Computed values

* MgSnF6 (R-3, no. 148), (11-20) slab, outermost layer half a plane of F, subsurface half a plane of F and F: DFT (r2SCAN) outward relaxation of surface F atoms relative to the slab center 0.16 Å
* EuGe2-type CaSi2 (P-3m1), (0001) surface, ending in half a plane of Ca over Si: DFT (r2SCAN) outward relaxation of surface Ca atoms relative to the slab center -0.25 Å
* LaScNi2Ga2 (P-3m1, no. 164), (0001) slab, outermost layer half a plane of La, subsurface NiGa: DFT (r2SCAN) outward relaxation of surface La atoms relative to the slab center -0.41 Å
* PtGaTaO6 (P42nm), (110) surface, ending in 3 O over Pt2Ga2Ta2O6: DFT (r2SCAN) outward relaxation of surface O atoms relative to the slab center 0.01 Å
* 14H-SiC (P3m1), (11-20) surface, ending in SiC over SiC: DFT (r2SCAN) outward relaxation of surface Si atoms relative to the slab center -0.24 Å, outward relaxation of surface C atoms relative to the slab center -0.02 Å
* Sc6GeS5 (C2/m, no. 12), (131) slab, outermost layer Sc6GeS5, subsurface Sc6GeS5: DFT (r2SCAN) outward relaxation of surface Sc atoms relative to the slab center -0.18 Å, outward relaxation of surface S atoms relative to the slab center 0.08 Å, outward relaxation of surface Ge atoms relative to the slab center 0.28 Å
* WFeB (Pnma, no. 62), (210) slab, outermost layer B, subsurface W: DFT (r2SCAN) outward relaxation of surface B atoms relative to the slab center -0.07 Å
* Ba2MgIn6 (P-3m1), (10-10) surface, ending in In over Ba: DFT (r2SCAN) outward relaxation of surface In atoms relative to the slab center -0.09 Å
* BaMn2Si2O7 (C2/c, no. 15), (001) slab, outermost layer MnO, subsurface O: r2SCAN+U outward relaxation of surface O atoms relative to the slab center 0.05 Å, outward relaxation of surface Mn atoms relative to the slab center -0.22 Å
* CaBi2RhO6 (P21/c), (010) surface, ending in half a plane of O over O, BiO, CaRh, BiO, O, 2 O and O: DFT (r2SCAN) outward relaxation of surface O atoms relative to the slab center -0.94 Å
* Y3FeGa3Ge2 (P-62m, no. 189), (10-10) slab, outermost layer Y, subsurface Ge: DFT (r2SCAN) outward relaxation of surface Y atoms relative to the slab center -0.13 Å
* Lu2O2(O2) (C2/m), (11-1) surface, ending in O over O and Lu: DFT (r2SCAN) outward relaxation of surface O atoms relative to the slab center -0.12 Å